Computed values

r2SCAN+rVV10 with HSE06 band edges gives gallium at the antimony position (Ga_{Sb}) in orthorhombic Sb2Se3 (site 4c at 0.36 0.25 0.96) (remark: further charges may be stable) a (0/2-) transition level above the valence band of 1.20 eV and a (0/2-) transition level below the conduction band of 0.21 eV. r2SCAN+rVV10 gives the (310) facet of AgC6F5 (Cmcm) (outermost layer F (out of C2F2), subsurface F (out of C2F2), C, CF (out of C2F), F, C (out of C2F), F, C2F (out of C2F2), C, 2 Ag, C, C2F (out of C2F2) and C) a surface energy per unit area of 0.2 J/m2. DD-RSH-CAM gives a vacant hydrogen site (Va_{H}) in K2MgH4 (I4/mmm) (site 4e at 0 0 0.15) a (1+/0) donor level above the valence band of 3.71 eV, a (1+/0) donor level below the conduction band of 2.40 eV, a (0/1-) acceptor level above the valence band of 5.11 eV and a (0/1-) acceptor level below the conduction band of 1.00 eV. DD-RSH-CAM predicts that antimony at the tellurium position (Sb_{Te}) in NiAs-type MgTe (remark: further charges may be stable) has a (3+/1+) transition level above the valence band of 0.12 eV, a (3+/1+) transition level below the conduction band of 1.55 eV, a (1+/0) donor level above the valence band of 0.27 eV, a (1+/0) donor level below the conduction band of 1.40 eV, a (0/1-) acceptor level above the valence band of 0.42 eV and a (0/1-) acceptor level below the conduction band of 1.25 eV. r2SCAN with HSE06 band edges predicts that C on N's site in beta-Ge3N4 (P63/m) (site 6h at 0.33 0.3 0.25) has a (0/1-) acceptor level above the valence band of 1.89 eV and a (0/1-) acceptor level below the conduction band of 1.81 eV. r²SCAN predicts that a neutral vacant yttrium site (Va_{Y}) in Y5Si4 (Pnma) (site 4c at 0.14 0.25 0.01, Y-rich) has an energy of formation with atoms fixed at their unrelaxed positions of 2.22 eV and a change in net magnetisation of -2.9 μ_B. r2SCAN with HSE06 band edges gives Hf vacancy in Hf3O3N2 (Cm) (site 2a at 0.06 0 0.69) a (2+/1+) double donor level above the valence band of 1.16 eV, a (2+/1+) double donor level below the conduction band of 3.38 eV, a (3-/4-) transition level above the valence band of 1.92 eV and a (3-/4-) transition level below the conduction band of 2.62 eV. r²SCAN predicts that the germanium-germanium pair (Ge_{In}–Ge_{In}) in bixbyite In2O3 has a pairing energy for (Ge_{In}–Ge_{In})^{••} formed from Ge_{In}^{•} + Ge_{In}^{•} (positive if bound) of -0.58 eV. r2SCAN+U gives the (001) facet of SrFe3O(PO4)3 (P21/m) (outermost layer O, subsurface O and P, from the bulk band edges) an ionization potential of 7.9 eV. r²SCAN predicts that the (110) surface of YCr4Al8 (I4/mmm) (ending in 2 Al over 2 Al and YCr2) has a workfunction of 4.5 eV. r²SCAN gives the zirconium-oxygen pair (Zr_{Al}–O_{N}) in wurtzite AlN (P63mc) a (2+/1+) double donor level above the valence band of 3.09 eV, a (1+/0) donor level above the valence band of 3.78 eV, a (0/1-) acceptor level above the valence band of 4.21 eV and a (1-/2-) double acceptor level above the valence band of 4.82 eV. r²SCAN predicts that Ge and Pd on each other's sites in Pd21Ge8 (I41/a) (charge: 0) has a site-exchange energy for two neighboring atoms of 1.76 eV. r2SCAN with HSE06 band edges gives N on S's site in CdZn2S3 (Cc) (site 4a at 0.11 0.42 0.37) (remark: further charges may be stable) an unpaired-spin count for q = +2 of 1, an unpaired-spin count for q = 0 of 1 and an unpaired-spin count for q = -1 of 0.00. r2SCAN+rVV10 with HSE06 band edges gives N vacancy in C6H7N3O3 (P212121) (site 4a at 0.19 0.93 0.87) (remark: Its formation energy is below zero at every Fermi level, so either the crystal takes up this defect in bulk, or a competing phase that would limit it isn't listed) a (1+/0) donor level above the valence band of 0.69 eV, a (1+/0) donor level below the conduction band of 4.52 eV, a (0/1-) acceptor level above the valence band of 3.73 eV and a (0/1-) acceptor level below the conduction band of 1.48 eV. r²SCAN gives the (11-20) facet of DyCo(CN)6 (P63/mmc) (outermost layer 2 C, subsurface 2 N and DyCoC2N2) a surface energy per unit area of 0.8 J/m2. r2SCAN with HSE06 band edges gives magnesium at the scandium position (Mg_{Sc}) in calcium ferrite-type SrSc2O4 (site 4c at 0.07 0.25 0.39) an unpaired-spin count for q = +1 of 0.00, an unpaired-spin count for q = 0 of 1 and an unpaired-spin count for q = -1 of 0.00. r²SCAN predicts that Hf on Si's site next to Si on N's site in β-Si3N4 (P63/m) (remark: Hf_Si–Si_N(+3) may not be converged) has a metastable (3+/2+) triple donor level above the valence band of 1.18 eV. r²SCAN gives the (100) facet of WGe2 (Pnma) (outermost layer Ge, subsurface Ge and 2 W) a workfunction of 5.0 eV. r²SCAN predicts that the (10-1) facet of double perovskite Sr2YRuO6 (outermost layer O, subsurface O and O) has an offset of occupied surface levels above the VB edge of 0.15 eV and a tensile surface stress τ averaged over in-plane directions of 0.7 N/m. r²SCAN gives stannite Cu2ZnGeS4 a formation energy from the elements of -0.6 eV atom⁻¹. r2SCAN+rVV10 with HSE06 band edges gives the hydrogen interstitial (H_{i}) in BaSc2Te4 (Pnma) (in the growth that favours it most) a defect formation energy ΔHD,q (q = +1, EF = EV) of 1.38 eV and a defect formation energy ΔHD,q (q = -1, EF = EV) of 2.59 eV. r2SCAN+U gives the (130) facet of CaFe4O6 (Cmcm) (outermost layer half a plane of CaO, subsurface O, from the bulk band edges) an ionization potential of 3.6 eV. HSE predicts that tin at the bismuth position (Sn_{Bi}) in Bi6SeO12 (R-3) has a (1+/0) donor level above the valence band of 2.01 eV, a (1+/0) donor level below the conduction band of 1.02 eV, a (0/1-) acceptor level above the valence band of 2.70 eV and a (0/1-) acceptor level below the conduction band of 0.33 eV. HSE predicts that the zinc-nitrogen pair (Zn_{Ga}–N_{O}) in InGaZnO4 (P2/m) (an ordered alloy) (remark: the host may rearrange around N_O–Zn_Ga(+2)) has a total magnetic moment in charge state +2 of 2 μ_B. r2SCAN with HSE06 band edges predicts that fluorine at the oxygen position (F_{O}) in BiTeO4 (C2) (site 4c at 0.1 0.3 0.36) has a (1+/1-) transition level above the valence band of 2.45 eV and a (1+/1-) transition level below the conduction band of 1.29 eV. r2SCAN+rVV10 with HSE06 band edges predicts that selenium at the arsenic position (Se_{As}) in InAsS3 (Pnma) has an unpaired-spin count for q = +1 of 0.00, an unpaired-spin count for q = 0 of 1 and an unpaired-spin count for q = -1 of 0.00. r2SCAN+rVV10 gives the (100) facet of Te2SO7 (Pmn21) (outermost layer O, subsurface Te) a surface energy per unit area of 0.8 J/m2. r2SCAN with HSE06 band edges predicts that a vacant lithium site (Va_{Li}) in Li2HfF6 (P-31m) (in the growth that favours it most) has a formation energy with the Fermi level at midgap of -0.87 eV. r2SCAN+rVV10 with HSE06 band edges predicts that oxygen at the chlorine position (O_{Cl}) in RbCdCl3 (Pnma) (site 4c at 0.47 0.25 0.1, in the growth that favours it most) has a defect formation energy ΔHD,q (q = +1, EF = EV) of 0.60 eV, a defect formation energy ΔHD,q (q = 0, EF = EV) of 1.74 eV and a defect formation energy ΔHD,q (q = -1, EF = EV) of 3.88 eV. r²SCAN predicts that the (10-10) facet of SmZnSn (P63/mmc) (outermost layer 0.5 Sm (out of 2 Sm), subsurface Zn (out of ZnSn), Sn (out of ZnSn), 1.5 Sm (out of 2 Sm) and ZnSn) has a workfunction of 3.0 eV. r2SCAN+rVV10 with HSE06 band edges predicts that selenium on the zinc site (Se_{Zn}) in HgZn3Se4 (Pmn21) (site 2a at 0 0.83 0.49) has an unpaired-spin count for q = +2 of 0.00, an unpaired-spin count for q = +1 of 1, an unpaired-spin count for q = 0 of 0.00 and an unpaired-spin count for q = -2 of 0.00. r2SCAN+U gives the (11-2) facet of Ca2CoTeO6 (P21/c) (outermost layer 0.5 O (out of 2 O), subsurface half a plane of CoTe, 1.5 O (out of 2 O) and O) a surface energy per unit area of 1.3 J/m2.